Formula	Space group	Method	450 nm reflectance [%]	550 nm reflectance [%]	633 nm reflectance [%]	650 nm reflectance [%]
Mg3AgIn4	C2/m	r2SCAN meta-GGA	85	85	84	84